Simulation summary

Compound	Method	Shortest bond from adsorbate Al to surface Pt [Å]	Al-C bond length within the adsorbate [Å]	C-H bond length within the adsorbate [Å]
Al(CH3)* on Pt(111)	rev-vdW-DF2	2.46	1.95	1.10